Simulation summary

| formula | symmetry | case | theory | result |
|---|---|---|---|---|
| Al5Mo | R-3c | As on the Al site (AsAl) (next to 9 Al and 3 Mo), 1 in 40 | r2SCAN | lattice constant a 4.904 Å; lattice constant c 26.27 Å; mean distance from the doped site to its 12 nearest neighbours 2.798 Å; change in volume per atom 0.292 % |
| MgO3Si post-perovskite | - | As on the Mg site (AsMg), 1 in 6 | HSE06 | lattice constant a 2.692 Å; lattice constant b 9.409 Å; lattice constant c 6.712 Å; mean distance from the doped site to its 8 nearest neighbours 2.313 Å; change in volume per atom 5.110 % |